According to rev-vdW-DF2//r2SCAN+rVV10, the reaction O-H* + HfCl4 → O-HfCl3* + HCl at a full inhibitor layer of butanethiol (bound by BuSH + OH* → C4H9S* + H2O; 3.0 per nm²), less one molecule per cell, on hydroxylated m-ZrO2(-111) with 4.5 bridging OH/nm² (1.33 nm² supercell) (remark: not checked against measurements) has a reaction energy (from the separated reactants to the separated products) of -1.04 eV. At the r2SCAN+rVV10 level, Al(110) slab, initially bare, with S surface coverage of 8.9 atoms per square nanometre (0.90 nm² surface cell) (remark: a rebuilt layer, which a real surface needn't reach) shows a mean Bader charge before the modification (surface Al bonded to 3 S of the added atoms) of -0.07 e, a mean Bader charge after the modification (surface Al bonded to 3 S of the added atoms) of 1.31 e, a mean length of the intact back bonds to Al before the modification (surface Al bonded to 3 S of the added atoms) of 2.787 Å and a mean length of the intact back bonds to Al after the modification (surface Al bonded to 3 S of the added atoms) of 2.918 Å. At the HSE06 level, La,Ge-codoped t-ZrO2 (P42/nmc) with 12.5% La and 6.25% Ge on the cation sublattice and 3.12% of O sites vacant for charge compensation (0 GPa, Zr26La4Ge2O62 quasirandom supercell, single configuration) (remark: not checked against measurements; the tetragonal cell is distorted, and is tetragonal only on average) shows a shortest edge of the pseudocubic cell of 5.157 Å, a middle edge of the pseudocubic cell of 5.179 Å and a longest edge of the pseudocubic cell of 5.202 Å. According to PBEsol, Pt solute substituting for Mo at the edge dislocation with Burgers vector 1/2⟨111⟩ in Mo (Im-3m) (1/2⟨111⟩(110) slip system, dislocation line along ⟨112⟩, one defect every 7.7 Å along the dislocation) has a distance from Pt to its nearest atom (at the core) of 2.53 Å, a Löwdin charge of Pt (at the core) of 0.37 e, a distance of its best site from the core's centre of 0.7 Å and an excess Voronoi volume of its best site in the clean core of -3.3 %. According to rev-vdW-DF2, Mg in place of one Pt atom 4.6 Å below the Pt(111) surface (remark: this method missed its lab check on pure metals) has a substitution energy (Mg taken from solid Mg, Pt returned to solid Pt) of -2.49 eV. According to r2SCAN+rVV10, the reaction O-SiMe2(NMe2)* + HCOOH → O-SiMe2(O2CH)* + HNMe2 (co-reactant's ligand exchange; following O-H* + SiMe2(NMe2)2 → O-SiMe2(NMe2)* + HNMe2; the grafted Si is bonded to one O of the surface) on hydroxylated α-cristobalite SiO2(101) with 4.9 single silanols per nm² (1.63 nm² surface cell) (remark: this method missed its lab check on barriers; the saddle may be that of another motion) has an activation barrier (from the adsorbed state) of 0.35 eV, a transition-state energy (relative to the separated reactants) of 0.08 eV, a reverse barrier (from the adsorbed products) of 0.84 eV and an overall barrier (largest rise from any state to a later one, desorption included) of 0.35 eV. According to r2SCAN, an Cu atom inserted into amorphous HfSiO4 (ground-state site in each structural model, averaged over models) (remark: not checked against measurements; a learned potential made the glass; a charge between them is left out, as it didn't stay on the guest) has a transition level above valence band (+1/-1) of 3.63 eV. At the r2SCAN level, a suspended (100)-oriented film, 0.44 nm in thickness, of RuSi (Pm-3m) (3-layer slab, Si-terminated on both sides) shows a relaxed interlayer spacing (layers 1 and 2 from the top) of 1.453 Å and a relaxed interlayer spacing (layers 2 and 3 from the top) of 1.453 Å. According to HSE06, oxygen interstitial in a-InGaZnO4 (at a site where it rests at charge 0 as a peroxide ion, with O bonded to In at 2.22 Å, and O bonded to Ga at 1.92 Å, Ga at 2.08 Å, In at 2.39 Å) (remark: a learned potential made the glass; not checked against measurements, and a related check on crystals missed; the RPA puts such levels lower in energy; one site in one model; includes a lasting rearrangement of the glass) has a transition level below conduction band (0/-2) of 1.20 eV. At the RPBE level, Cu at the Σ13 (31-40)[0001] symmetric tilt grain boundary in hcp Ru (one solute atom per 0.83 nm²) (remark: the same calculation in r2SCAN missed its lab check) shows a segregation energy from a substitutional site in bulk Ru (negative if bound) (most stable site) of -0.64 eV. According to r2SCAN+rVV10, vacancy-compensated Mg-doped Pca2₁ Hf0.5Zr0.5O2, Mg on 6.25% of cation sites and vacancies on 3.12% of O sites (fully relaxed, one Hf15Zr15Mg2O62 special quasirandom structure (SQS), single-domain, x_1 along the long axis and x_3 along P, with P referenced to fluorite) (remark: not checked against measurements) has a piezoelectric constant e33 of -0.79 C/m², a piezoelectric constant e31 of -0.64 C/m², a piezoelectric constant e32 of -1.15 C/m², a piezoelectric constant e15 of 0.01 C/m² and a piezoelectric constant e24 of 0.72 C/m². At the PBE0-D3(BJ) level, the gas-phase reaction Hf(MeCp)Et3 → Hf(MeCp)Et2 + Et shows a Hf-C distance to the leaving ligand in the reactant of 2.223 Å, a total Wiberg-Mayer bond order to the leaving ligand of 0.81, a relaxed force constant of the bond that breaks of 174 N/m, a Bader charge on the leaving ligand in the reactant of -0.57 e and an electronic dissociation energy to unrelaxed fragments of 359 kJ/mol. At the r2SCAN+rVV10 level, the reaction Si-C + NH3 → Si-NH2 + H-C of one molecule with one Si-C bond in amorphous SiCN:H with a hydrogen content of 21 at.% (simulation cell Si46N32C26H28) (at one 1.91 Å bond picked for a low product, with the attacked Si bonded to 2 N and 2 C, and the leaving C to 1 H and 3 Si at angles of 84°, 114° and 122° to the bond, in the product) (remark: the glass is a bond-switching model) shows a distance from the attacked Si to the leaving C of 3.22 Å, a distance from the attacked Si to the molecule's N of 1.78 Å, a distance from the molecule's N to the transferred H of 2.37 Å and a distance from the leaving C to the transferred H of 1.09 Å. At the PBEsol + Boltzmann transport with a constant relaxation time level, L12 Zr3Al (r2SCAN lattice parameters and atomic positions) (remark: the same calculation in r2SCAN missed its lab check on Hall coefficients for a constant mean free path; the mean Hall coefficient's sign depends on the scattering that is assumed) shows an ordinary weak-field Hall coefficient at 295 K (negative if electron-like) of 1.08 ×10⁻¹⁰ m³/C. According to RPBE//r2SCAN+rVV10, initially clean TiN(100) after adsorption of 8.4 H atoms per nm² (0.71 nm² surface cell) (remark: a rebuilt layer, which a real surface needn't reach) has a work function of 3.26 eV and a change in work function from the unmodified surface of 0.62 eV. According to ωB97M-V//ωB97X-D3(BJ), the gas-phase fragmentation of the As(SH)⁻ anion to As⁻ + SH (remark: not checked against measurements) has a dissociation energy at 0 K of 3.02 eV. According to r2SCAN with HSE06 band edges, a C_Al center in YAl3N4 (Cm) (ordered compound, not a random alloy, Wyckoff site 2a, 4 × N at d_avg = 1.96 Å) (remark: this method missed its lab check on levels) has a zero phonon line (hole capture at charge -1) of 2.53 eV, a relaxation energy (hole capture at charge -1) of 1.16 eV, a mean phonon energy (hole capture at charge -1) of 68 meV, a classical barrier to nonradiative capture (hole capture at charge -1) of 0.40 eV and an emission width at 300 K (hole capture at charge -1) of 0.71 eV. At the PBEsol on r2SCAN geometries level, the recoil ejection of O from the surface of initially adsorbate-free W(110) slab with O added at an areal density of 4.7 nm⁻² (0.85 nm² slab at 0 K, O launched along the outward normal from 0.01 Å below the top atom, 3 bonds to substrate W) (remark: the same calculation in r2SCAN missed its lab check on differences between elements' cohesive energies) shows a frozen-atom removal energy (to take neutral O far away with every atom frozen) of 8.01 eV. At the transition-state theory on optB88-vdW//r2SCAN+rVV10 level, tricarbonyl(trimethylenemethane)ruthenium adsorbed on a full inhibitor layer of benzoic acid (bound by PhCOOH + NH2* → C7H5O2* + NH3; 4.3 per nm²), less one molecule per cell, on amorphous Si3N4 with 4.3×10¹⁴ cm⁻² NH2 and 4.3×10¹⁴ cm⁻² NH (1.16 nm² supercell) (remark: not checked against measurements; one patch of a glass that a learned potential made; the slab has a lower form; with estimated vibrations) shows a log10 of the rate constant of molecular desorption in s⁻¹ (150 °C) of 9.9, a log10 of the rate constant of molecular desorption in s⁻¹ (250 °C) of 11.4 and a log10 of the rate constant of molecular desorption in s⁻¹ (350 °C) of 12.4. According to ωB97X-D3(BJ), gaseous c-C5F10 (name: decafluorocyclopentane) has a zero-point energy of 1.686 eV. At the one-shot HSE06 on r2SCAN+rVV10 orbitals and geometries level, an unsupported 2-cation-layer HfO2 (-111) slab cleaved from the monoclinic P21/c phase (uncovered surfaces) (remark: not checked against measurements) shows a surface energy (mean of both faces) of 1.10 J/m² and an energy relative to the bulk monoclinic (P21/c) phase of 746.4 meV per cation. According to HSE06, an interstitial O2 molecule in amorphous In-Zn oxide (In:Zn = 2:1) (at a site beside a void where it rests at charge 0 as a triplet O2 molecule, with O bonded to no metal, and O bonded to Zn at 2.27 Å, Zn at 2.45 Å) (remark: a learned potential made the glass; not checked against measurements, and a related check on crystals missed; one site in one model) has a transition level below conduction band (0/-2) of 0.27 eV, a transition level below conduction band (0/-1) of 0.29 eV and a transition level below conduction band (-1/-2) of 0.25 eV. At the r2SCAN+rVV10 level, the reaction W(CO)6 → W(CO)5* + CO at a full inhibitor layer of (dimethylamino)trimethylsilane (bound by SiMe3(NMe2) + H* → SiC3H9* + C2H7N; 2.7 per nm²), less one molecule per cell, on a-Al2O3 (7.2 OH/nm²) (1.11 nm² supercell) (remark: not checked against measurements; one patch of a glass that a learned potential made; the slab has a lower form) shows a transition-state energy (relative to the separated reactants) of 0.76 eV, an activation barrier (from the adsorbed state) of 1.46 eV, a shift of the transition-state energy by the inhibitor (inhibited less uninhibited surface, each at its best site) of 0.22 eV, a reaction energy (from the separated reactants to the adsorbed products) of -0.14 eV and a reaction energy (from the separated reactants to the separated products) of 0.11 eV. According to PBE0-D3(BJ) on r2SCAN+rVV10 geometries, the reaction Si-H + HBr → Si-Br + H2 of one molecule with one Si-H bond in hydrogenated amorphous silicon nitride (SiN:H) with 20% H (modelled as Si44N62H26) (at one 1.47 Å bond picked as typical, with the attacked Si bonded to 1 H and 3 N, and the leaving H to 1 Si) (remark: barely checked against measurements; the glass is a bond-switching model; probably about 0.2 eV too low, to judge by coupled cluster on molecules; the highest of 2 saddles) has a transition-state energy (relative to the free gas and the empty glass) of 1.22 eV and an activation barrier (from the molecule's lowest state beside the bond) of 0.87 eV. At the r2SCAN level, an O atom (bonded to 1 In, 1 Ga and 1 Zn; 3.59 Å from the defect) at an O vacancy holding two H (charge +2; as one H on metal and a hydroxyl; the missing O was bonded to 4 In; nearest metals In at 2.0 Å, In at 2.3 Å, In at 2.4 Å, In at 2.7 Å and In at 3.6 Å) in amorphous In-Ga-Zn-O (In:Ga:Zn = 2:1:1) (remark: such values missed their lab check; a learned potential made the glass) shows a quadrupole coupling C_Q of ¹⁷O of 5.56 MHz and a field-gradient asymmetry η of 0.47. According to r2SCAN+rVV10, polar o-HfO2 with 3.12% of the cations replaced by Ce (0 GPa, one Hf31CeO64 quasirandom supercell, spatially uniform +P to −P switching, tetragonal pathway) has a mean travel of the anions relative to the cations of 0.567 Å and an effective charge of an anion over its travel of -1.94 e. According to r2SCAN-D4//ωB97X-D3(BJ), the gas-phase dissociative ionization e⁻ + AlMe2(Me-amd) → AlMe(Me-amd)⁺ + CH3 + 2 e⁻ (Me-amd: N,N'-dimethylacetamidinato) (remark: not checked against measurements) has a thermochemical threshold energy at 0 K of 8.41 eV. According to PBEsol ΔSCF on r2SCAN+rVV10 geometries, a P atom (bonded to 3 Cl, and to Ru of the surface) of intact adsorbed PCl3 on pristine RuAl (110) facet (at a coverage of 1.00/nm²) (remark: not checked against measurements; at best metastable, as a reacted form is lower) has a core-level P 2p3/2 binding-energy shift (relative to P bonded to 3 Cl in gaseous PCl3, after adding the adsorbate-free surface's work function) of -3.44 eV. According to harmonic transition-state theory on rev-vdW-DF2, the surface reaction cyclo[CCH(O)CH2CH2CCHCHCH](a) → CCHCHCHCCH2CH2CHO(a) on the Rh(111) facet (remark: this method missed its lab check on barriers) has a log10 of the forward rate constant in s⁻¹ (200 °C) of 5.7, a log10 of the forward rate constant in s⁻¹ (300 °C) of 7.1, a log10 of the forward rate constant in s⁻¹ (400 °C) of 8.1 and a log10 of the backward rate constant in s⁻¹ (300 °C) of 5.9. According to HSE06 (partly with r2SCAN force constants) + T-matrix and Boltzmann transport, a F_C center in 4H-SiC (4H polytype, off-center F on the hexagonal C site, charge state +1, free-carrier scattering neglected, defect concentration 1×10²⁰ cm⁻³, directionally averaged) (remark: the same calculation in r2SCAN missed its lab check on dopants that give free carriers; the defect's scattering is probably a little low; from a small supercell, whose images affect the defect strongly) has a lattice thermal conductivity at 300 K (with only the defect's force-constant change) of 177 W/(m K). According to ωB97M-V//ωB97X-D3(BJ), the gas-phase dissociation AlCl2(OEt) → AlCl(OEt) + Cl (remark: not checked against measurements) has a bond dissociation energy at 0 K of 5.12 eV. According to ωB97M-V/SMD//B3LYP-D4, the aqueous cleavage of the Si-O bond of SiF3-OSi(NH2)3 (a cluster model of silicon oxynitride) by acid hydrolysis with H3O⁺ (3 further explicit waters, etchant at 1 mol/L, associative path) (remark: this method missed its lab check; no saddle was found, so a constrained structure stands in for it) has an electronic energy of the first transition state relative to the separated reactants (Si-O forms) of -68.7 kJ/mol.